Calculated properties

crystal & system & method & remark & result \\
\hline
gallium nitride (GaN) & complex formed by substitutional Sc on the Ga site and substitutional Cd on the Ga site, charge -1, atom: Sc with 4 N at 2.01 to 2.08 Å, part of the defect & HSE06 ΔSCF on r²SCAN geometries & such values missed their lab check, which had only other elements & Sc 2p XPS chemical shift vs. Sc on the Ga site (q = 0) -0.61 eV \\
4H-silicon carbide & complex formed by a Si-on-C antisite defect and substitutional Sc on the Si site, 4H polytype, charge +3, on the Si site with 4 C at 1.88 to 1.89 Å and the C site with 4 Si at 1.89 Å, atom: Sc with 6 Si at 2.30 to 2.82 Å and 4 C at 2.36 to 2.69 Å, part of the defect & HSE06 ΔSCF on r²SCAN geometries & such values missed their lab check, which had only other elements & Sc 2p XPS chemical shift vs. Sc on the Si site (q = -1) 1.66 eV \\
cubic scandium oxide & complex formed by a vacancy on the Sc sublattice and substitutional N on the O site, charge +2, on the Sc site with 6 O at 2.08 to 2.16 Å, atom: Sc with 5 O at 2.01 to 2.11 Å, 2.3 Å from the defect & r²SCAN ΔSCF & such values missed their lab check, which had only other elements & scandium 2p core-electron binding energy minus its value at the same site in the defect-free lattice 0.48 eV; Sc 2p core-level binding energy shift relative to the average over Sc sites in the perfect crystal 0.45 eV; initial-state component of the scandium 2p XPS chemical shift, referenced to the same crystallographic site in the defect-free host 0.51 eV; screening contribution to the Sc 2p binding-energy shift with respect to the corresponding site in the pristine crystal -0.03 eV \\